First-principles data

Crystal & Space group & Method & Remark & Magnetic moment [μB per atom] \\
\hline
TiTaCr & C2 & r2SCAN & - & 0.02 \\
Y$_4$O$_5$ & I4cm, tetragonal & r2SCAN & the magnetic order is undecided & 0.11 \\